According to PBEsol ΔSCF on r²SCAN+rVV10 geometries, a surface Ni atom (bonded to H and 5 Si, and to Si of the adsorbate; 0.2 Å above the adsorbate-free surface's top heavy atom) beside intact adsorbed SiH3(NiPr2) on bare NiSi(010), in the setting Pnma, whose b is the shortest axis (coverage 0.89 per nm²) (remark: its lab check passed, but had no case like this; the thin slab distorts; the surface is metastable, as it has a lower form) has a XPS chemical shift of Ni 2p3/2 from the substrate component of -0.43 eV.